First-principles data

r2SCAN linear response predicts that SrMn<sub>3</sub>O<sub>4</sub> (Pmn2<sub>1</sub>) (transition: Curie) has a Curie-Weiss temperature from linear response of -788 K.

PBE linear response predicts that Mn<sub>2</sub>Ni<sub>4</sub>InSn (R-3m) (transition: Curie) has a Curie-Weiss temperature from linear response of 472 K and a spin-wave bandwidth (linear response) of 74 meV.

r2SCAN linear response gives NH<sub>4</sub>FeS<sub>2</sub> (C2/m) (transition: Néel) a Curie-Weiss temperature from linear response of -2406 K, a spin-wave bandwidth (linear response) of 244 meV and a spin-wave velocity (linear response) of 100.2 km s⁻¹.

r2SCAN linear response gives OsSBr<sub>7</sub> (P1) (transition: Néel) a Curie-Weiss temperature from linear response of -156 K, a spin-wave bandwidth (linear response) of 32 meV and a spin-wave velocity (linear response) of 21.5 km s⁻¹.